Computed values

With rSCAN, we obtain for CaF<sub>8</sub>Mg<sub>3</sub> in Pm-3m, no. 221 (remark: doubtful: it includes the strain energy of another functional's geometry) an energy of mixing from CaF2 and MgF2 in the Fm-3m structure of 39.70 meV/atom.